Calculations on ordered GaTe₀.₅Se₀.₅ (No. 187) with PBE+D3(BJ) (remark: without LO-TO splitting) yield a highest Γ-point phonon frequency of 294 cm⁻¹.